With DFT-PBEsol, we obtain for VWCN (R-3m) a wavenumber of the lowest-lying optical phonon at the Brillouin zone centre (negative if imaginary) of 55.26 cm⁻¹. With EAM (force field), we obtain for Mo₈Ta (I4/mmm) (at 4.5 GPa) a cell volume per atom of 15.6 Å3/atom. With DFT-PBEsol, we obtain for BaMg₂Zn (R3m) a D(E) averaged from about 0.2 eV below to about 0.2 eV above E_F of 0.880 states/eV per atom, a mean carrier speed at the Fermi energy of 3.575 10⁵ m/s, a G_Hill of 11.81 GPa, a Hill-averaged Young's modulus of 30.56 GPa, an elastic stiffness coefficient c11 of 54.40 GPa and an elastic stiffness coefficient c12 of 18.53 GPa. Calculations on Cu₄RbS₃ (P4/mmm) with optB88-vdW (remark: doubtful: the average over energy may be far from the value at the Fermi level itself, and can even change the other way) yield a D(E) averaged from about 0.2 eV below to about 0.2 eV above E_F of 0.551 states/eV per atom. With BEEF-vdW, we obtain for HfZrMoAu (F-43m) a cell volume per atom of 19.2 Å3/atom. Calculations on FeRuScZr (F4̄3m) (-1.5% equibiaxial strain in (001)) with DFT-r2SCAN yield a calculated bandgap energy of 0.00 eV. Calculations on Cd₄MgS₄Se (I4̄) with DFT-HSE06 yield a ΔH_f of -0.94 eV atom⁻¹. With TPSSh, we obtain for Al₂As₂InN (I4̄m2) (+2% equibiaxial strain in (001)) a calculated bandgap energy of 0.48 eV. With SG4, we obtain for NiPd₂Sc₃ (P4/mmm) a D(E) averaged from about 0.2 eV below to about 0.2 eV above E_F of 0.622 states/eV per atom. With DFT-HSE06, we obtain for O₈SeTe₃ (C2) (at 4 GPa) a cell parameter a of 6.599 Å, a length of lattice vector b of 6.742 Å, a c-axis lattice parameter of 7.413 Å, a mass per unit volume of 5.940 g/cc, a mean nearest-neighbor separation of 1.827 Å and a smallest first-neighbour distance of selenium of 1.679 Å. With DFT-PBEsol, we obtain for CaPdSi (P4/nmm) a resistivity ρ at 300 K of 28.7 uOhm cm. With DFT-HSE06, we obtain for Ba₂Hf₂O₇Sr (I4/mmm) a cell parameter a of 4.146 Å, a c-axis lattice parameter of 21.65 Å, a mass per unit volume of 7.419 g/cc and a mean nearest-neighbor separation of 2.239 Å.